Computed values

Task: estimate the PBEsol+DMFT result for KRhSe2 (R-3m) (-2% uniaxial strain along [0001]).
Answer: largest lasting magnetic moment of any d shell in the paramagnetic regime 0.006 μ_B and maximum instantaneous local moment of a d shell 1.167 μ_B